Calculated properties

With HSE06 on r2SCAN geometries, we obtain for a Zn atom (bonded to 4 O at 1.96 to 2.05 Å) in underdense amorphous InGaZnO4 of density 5.24 g/cm³ (pristine structure from quench run 8) (remark: such values missed their lab check; a learned potential made the glass; the sign means little, as η is near 1) a ⁶⁷Zn quadrupolar coupling constant C_Q of -13.6 MHz.